Calculated properties

a mean-field microkinetic model on RPBE//rev-vdW-DF2 (worse than guessing on published processes) predicts that an ABC thermal ALD cycle for W on W(110) with A = W((CH3)3CN)2(N(CH3)2)2, B = HI and C = H2 (doses: 10 Pa for 2 s then 100 Pa for 10 s then 100 Pa for 10 s, with 5 s purges) (remark: this model missed its lab check; the model has no sink for the precursor's carbon, so any that stays limits growth; no growth of W; that may be false, as this functional puts deposition too far uphill) has a net W GPC at 100 °C of 0.00 atoms/nm², a net W GPC at 200 °C of 0.00 atoms/nm², a net W GPC at 300 °C of 0.00 atoms/nm² and a net W GPC at 400 °C of 0.00 atoms/nm².